Calculated properties

Zn segregant at the O-terminated Cu(111)/SiO2(0001) coincidence interface (SiO2 as α-quartz) (one solute atom per 0.66 nm², matched at 4:1 surface cells, rotated by 0°, SiO2 strained by 2.8% and 2.8%) was studied in RPBE (remark: not checked against measurements; an idealized interface, with no sites tried inside the SiO2), where its minimum segregation energy over all sites, relative to a substitutional site in bulk Cu (negative if bound) equals -0.14 eV.
4H-SiC (P63mc) with Mn on 6.25% of the C sites (3.0×10²¹ cm⁻³) (periodic array of neutral dopants, site beside 4 Si (hexagonal), at the undoped r2SCAN lattice, site symmetry m, no spin-orbit coupling) was studied in r²SCAN (remark: not checked against measurements; another form is close in energy, and other methods may prefer it), where its net magnetisation per impurity atom equals 1 Bohr magnetons, its local spin moment m_Mn equals 1.23 Bohr magnetons and its magnetic moment on the atoms neighboring Mn equals -0.10 Bohr magnetons.
Within rev-vdW-DF2, SiH3SiHSiH3 adsorbed on Si-terminated Mo3Si(110) precovered with 8.9 Cl per nm² (1.35 nm² cell) (remark: this method missed its lab check on clean surfaces; the layer rearranges into a higher form than its reference, and a lower one may exist) is found to have an E_form using SiH4 gas and H2 gas as references of 0.36 eV.
The etch step HF(g) → F (on 1 W) + H (on 1 N) (HF splitting its H-F bond, starting over W and N) on bare tetragonal W2N(001), of the β-Mo2N type (1.46 nm² cell) was studied in RPBE//r2SCAN+rVV10 (remark: not checked against measurements; its electronic state is in doubt; the surface is metastable, as it has a lower form), where its activation barrier relative to the adsorbed state equals 0.23 eV, its apparent activation barrier relative to the separated reactants equals 0.13 eV and its Eb,rev equals 1.42 eV.
Within HSE06, a Co_Hf center in hafnium zirconate (space group Pc, monoclinic) (polar orthorhombic phase, Hf and Zr in alternate (001) planes, charge -3, spin 1, about C1 symmetry, nucleus: O with 1 Hf at 2.08 Å, 2 Zr at 2.11 to 2.17 Å and 1 Co at 2.35 Å, 2.35 Å from the atom with the most spin) is found to have an isotropic hyperfine interaction with the oxygen-17 nucleus of -11.5 MHz, an electron–nuclear dipolar coupling constant T for ¹⁷O (A∥ = A_iso + 2T) of -2.13 MHz, a ¹⁷O quadrupole coupling constant of 1.35 MHz, a ηQ of 0.68, a ∫(ρ↑ − ρ↓) dV over the atom's Voronoi cell of 0.015 electrons and a l = 0 projected spin population in the atom's PAW sphere of 0.003 electrons.
Within RPBE on rescaled r2SCAN geometries, one additional S atom incorporated in an amorphous Ti42Si8N50 matrix (in one cell, at the highest saddle of the easiest endless path, with nearby atoms Ti 2.15, Ti 2.33, Ti 2.52 Å away, without zero-point energy) (remark: not checked against measurements; for H in metallic glasses such barriers are mostly above the measured ones; a learned potential made the glass) is found to have a per-atom permeation barrier with respect to gaseous triplet S2 of 0.73 eV.
A free-standing 0.83 nm diameter [100] nanowire of OsAl (space group Pm-3m) (12 atoms per repeat, as Al6Os6, 300 K, current along the wire) was studied in PBEsol + non-self-consistent spin-orbit coupling on rescaled r2SCAN geometries (remark: not checked against measurements; functionals differ widely on its moments; its moments gain little, and may vanish with more k-points), where its ballistic conductance equals 6.86 G₀, its specific ballistic conductance Gb/A equals 0.988 ×10¹⁵ S/m², its (G_bal/A)/(G_bal/A)_bulk equals 0.815 and its σ/σ_bulk (same constant τ) equals 0.434.
Within transition-state theory on PBEsol, an individual H atom on the (110) surface of Rh (remark: the same calculation in r2SCAN+rVV10 missed its lab check on barriers; only a scale, as the barrier is under 3 kT) is found to have an adatom hop rate per path along the easy diffusion direction at 250 °C of 1.2e+12 s⁻¹ and an adatom hop rate per path along the easy diffusion direction at 400 °C of 2.1e+12 s⁻¹.
The band of the Si-O stretch of OH bonded to Si (the lower in wavenumber of 2 such; one mode per cell) at the reacting site after the step O-H* + O-Hf(OH)3* → (O)2Hf(OH)2* + H2O (earlier: HfCl4 binds at O-H and loses Cl as HCl, then H2O replaces the grafted group's Cl with OH, releasing HCl (three times)) on amorphous SiO2 with a surface OH density of 4.1 nm⁻² (1.5 nm² cell) was studied in GGA-PBEsol (remark: such values missed their lab check in r2SCAN+rVV10; one small patch, and a learned potential made the glass; the product may have lower forms), where its harmonic frequency equals 1002 cm-1.
Fluorine atoms inserted at random interstitial positions in copper dialuminide (space group I4/mcm, tetragonal) (2.9 per 100 lattice sites) was studied in r2SCAN on PBEsol geometries, where its rough proportion of the projected density of states (PDOS) at the Fermi energy due to copper equals 55 %, its rough proportion of the projected density of states (PDOS) at the Fermi energy due to aluminum equals 45 % and its rough proportion of the projected density of states (PDOS) at the Fermi energy due to fluorine equals 0.0 %.
Within rev-vdW-DF2//r2SCAN+rVV10, Ge(110) bearing one H per top Ge atom, following adsorption of 2.2 HCl per nm² (1.36 nm² cell) (remark: a rebuilt layer, which a real surface needn't reach; r2SCAN+rVV10 missed its lab check on level shifts) is found to have a modification-induced vacuum level shift, measured against the potential deep inside the slab of 0.54 eV.
Within LDA, an α-In2Se3-type Al2Se3 monolayer (in a form with sixfold metals and the middle anion off-centre, on its own relaxed lattice) (remark: not checked against measurements) is found to have an energy difference ΔE with respect to the polar phase of -12.03 meV per 5-atom cell.
Within one-shot HSE06 on r2SCAN+rVV10 orbitals and geometries, a T-phase (P42/nmc) HfO2 (100) film with 8 layers of metal ions and vacuum on both sides (indexed on a 3.6 × 3.6 × 5.2 Å cell, with 4 H2O taken up on each face per 37 Å² cell) (remark: not checked against measurements; it may have no barrier to the lower form; some molecules are loosely bound and turn easily; sensitive to the arrangement of H; only metastable; the k-mesh can miss a band edge) is found to have a depth of the conduction band minimum below the lower of the two surface vacuum levels of 1.73 eV.
Within r2SCAN+rVV10, polar orthorhombic (Pca21) Hf0.5Zr0.5O2 with Sr on 3.12% of the cation sites and Ta on 6.25% of the cation sites (stress-free, one quasi-random Zr15Hf14Ta2SrO64 cell) is found to have an average Bader charge of Ta of 3.04 e, an average Bader charge of Hf of 2.73 e, an average Bader charge of Zr of 2.69 e, an average Bader charge of Sr of 1.59 e and an average Bader charge of O of -1.35 e.
Within rev-vdW-DF2, the reaction Ir(cod)(Cp)* → Ir(cod)* + (Cp)* on Ir(111) precovered with 7.4 O per nm² (1.61 nm² cell, cod: 1,5-cyclooctadiene) (remark: DFT didn't follow the whole path) is found to have an Ir-C bond length in the transition state (breaking bond) of 2.97 Å, an imaginary frequency of the transition state (magnitude, rigid slab) of 84 cm-1, a net adsorbate charge at the transition state from Bader analysis of 0.85 e and an E_ZPE(TS) − E_ZPE(IS) of -0.04 eV.
Within r2SCAN ΔSCF on r2SCAN+rVV10 geometries, an N atom (bonded to 2 C and W, and to Si of the surface; one of 2 alike) of intact adsorbed W(NtBu)2(NMe2)2 on bare β-Si3N4 (0001) surface (coverage 0.67 per nm²) (remark: not checked against measurements; the surface is metastable, as it has a lower form; partly dissociated, with a bond stretched by over 18%) is found to have a core-level N 1s binding-energy shift relative to N bonded to 2 C and W in gaseous W(NtBu)2(NMe2)2 of 1.46 eV, an initial-state part of the N 1s shift (relative to N bonded to 2 C and W in gaseous W(NtBu)2(NMe2)2) of 2.56 eV and a final-state (screening) part of the N 1s shift (relative to N bonded to 2 C and W in gaseous W(NtBu)2(NMe2)2) of -1.10 eV.